formula & case & method & remark & result \\
\hline
a-SiO$_{2}$ slab with 4.1 surface OH per nm² & reaction O-H* + Ru(acac)2(CO)2 → O-Ru(acac)(CO)2* + Hacac (Ru(acac)2(CO)2 = bis(acetylacetonato)dicarbonylruthenium) at a full inhibitor layer of acetic acid (bound by AcOH + OH* → C2H3O2* + H2O; 3.4 per nm²), 1.45 nm² cell, gas at 10 Pa & transition-state theory on optB88-vdW//r2SCAN+rVV10 & not checked against measurements; crowded by its periodic images; from a constrained structure, not a true saddle; one patch of a glass that a learned potential made; other bonds change too; the slab has a lower form; with estimated vibrations & log10 of the site-normalized net reaction rate in s⁻¹ at 150 °C, with competing channels neglected -15.5; log10 of the site-normalized net reaction rate in s⁻¹ at 250 °C, with competing channels neglected -12.6; log10 of the site-normalized net reaction rate in s⁻¹ at 350 °C, with competing channels neglected -11.3 \\
bare W(110) & reaction Hf(NEtMe)4 → Hf(NEtMe)3* + NEtMe* (Hf(NEtMe)4 = tetrakis(ethylmethylamido)hafnium) at a full inhibitor layer of acetylacetone (enol) (bound by Hacac → C5H7O2* + ½ H2; 2.7 per nm²), 1.48 nm² cell, gas at 10 Pa & transition-state theory on r2SCAN+rVV10 & not checked against measurements; from a constrained structure, not a true saddle; the final products' energy is unknown; with estimated vibrations & log10 of the site-normalized net reaction rate in s⁻¹ at 150 °C, with competing channels neglected -73.4; log10 of the site-normalized net reaction rate in s⁻¹ at 250 °C, with competing channels neglected -60.7; log10 of the site-normalized net reaction rate in s⁻¹ at 350 °C, with competing channels neglected -52.1 \\
a-Si$_{3}$N$_{4}$ with an areal density of 4.3 per nm² for NH$_{2}$ and 4.3 per nm² for NH & reaction [C2H3O2]* + Mo(MeCp)(CO)2(NO) → [C2H3O2]Mo(MeCp)(CO)(NO)* + CO (Mo(MeCp)(CO)2(NO) = dicarbonyl(methylcyclopentadienyl)(nitrosyl)molybdenum) at a full inhibitor layer of acetic acid (bound by AcOH + NH2* → C2H3O2* + NH3; 4.3 per nm²), less one molecule per cell,, 1.16 nm² cell, gas at 10 Pa & transition-state theory on rev-vdW-DF2//r2SCAN+rVV10 & not checked against measurements; its edge-sharing tetrahedra may be unusually reactive; one patch of a glass that a learned potential made; the slab has a lower form; with estimated vibrations & log10 of the site-normalized net reaction rate in s⁻¹ at 150 °C, with competing channels neglected -12.7; log10 of the site-normalized net reaction rate in s⁻¹ at 250 °C, with competing channels neglected -10.5; log10 of the site-normalized net reaction rate in s⁻¹ at 350 °C, with competing channels neglected -8.9 \\
clean Ru(0001) surface & reaction MoOF4 → MoOF3* + F*, 1.01 nm² cell, gas at 10 Pa & transition-state theory on optB88-vdW//r2SCAN+rVV10 & r2SCAN+rVV10 missed its lab check on sticking probabilities; a higher saddle may lie on the way; the adsorbed molecule has a nearly broken bond; the product can fall back, so it assumes a further step that takes 1 s & log10 of the site-normalized net reaction rate in s⁻¹ at 150 °C, with competing channels neglected 2.6; log10 of the site-normalized net reaction rate in s⁻¹ at 250 °C, with competing channels neglected 2.2; log10 of the site-normalized net reaction rate in s⁻¹ at 350 °C, with competing channels neglected 1.9; log10 of the site-normalized net reaction rate in s⁻¹ at 450 °C, with competing channels neglected 0.9 \\